When W4SeS3Te4 (Cm) is calculated with PET-OMAD-S+D3(BJ) (machine-learned potential), the bulk modulus is 68 GPa.